Simulation summary

transition-state theory on PBEsol with r²SCAN+rVV10's prefactor run on palladium adatom on rhodium (100) (remark: the same calculation in r2SCAN+rVV10 missed its lab check on barriers) finished: surface-diffusion hop rate per path, lowest-barrier direction, 25 °C = 0.030 s⁻¹, surface-diffusion hop rate per path, lowest-barrier direction, 100 °C = 19 s⁻¹, surface-diffusion hop rate per path, lowest-barrier direction, 250 °C = 30000 s⁻¹, surface-diffusion hop rate per path, lowest-barrier direction, 400 °C = 1.8e+06 s⁻¹
transition-state theory on RPBE with r²SCAN+rVV10's prefactor run on gallium adatom on platinum (111) (remark: the same calculation in r2SCAN+rVV10 missed its lab check on barriers) finished: surface-diffusion hop rate per path, lowest-barrier direction, 25 °C = 1.4e+10 s⁻¹, surface-diffusion hop rate per path, lowest-barrier direction, 100 °C = 4.1e+10 s⁻¹
transition-state theory on rev-vdW-DF2 with r²SCAN+rVV10's prefactor run on Au/1T-PtSe2 monolayer (single adatom) (remark: the same calculation in r2SCAN+rVV10 missed its lab check on barriers) finished: surface-diffusion hop rate per path, lowest-barrier direction, 25 °C = 1.1e+09 s⁻¹, surface-diffusion hop rate per path, lowest-barrier direction, 100 °C = 4.4e+09 s⁻¹, surface-diffusion hop rate per path, lowest-barrier direction, 250 °C = 2.1e+10 s⁻¹, surface-diffusion hop rate per path, lowest-barrier direction, 400 °C = 5.1e+10 s⁻¹
transition-state theory on RPBE with r²SCAN+rVV10's prefactor run on Co/Zn(2 ML)/Cu(111) (single adatom, pseudomorphic film) (remark: not checked against measurements; the added element's arrangement is assumed) finished: surface-diffusion hop rate per path, lowest-barrier direction, 25 °C = 6.8e+09 s⁻¹, surface-diffusion hop rate per path, lowest-barrier direction, 100 °C = 2.2e+10 s⁻¹, surface-diffusion hop rate per path, lowest-barrier direction, 250 °C = 8.1e+10 s⁻¹